[the study of a defect in HSE06 (with r²SCAN+rVV10's lattice and size correction)] Al2Te2S in Cc, Ge_Al: Ge's donor level below the conduction-band bottom, by HSE06 = 1.52 eV, defect's acceptor level by HSE06, above the valence-band top = 1.92 eV, defect's deepest level by HSE06, from the nearer band edge = 1.52 eV